Simulation summary

PBEsol ΔSCF on r²SCAN geometries gives the P_N–P_N pair in gallium mononitride (GaN) (charge 0, atom: P with 4 Ga at 2.19 to 2.21 Å, part of the defect) (remark: such values missed their lab check, which had only other elements) a P 2p core-level binding energy shift relative to substitutional P on the Ga site in charge state +2 of -5.73 eV.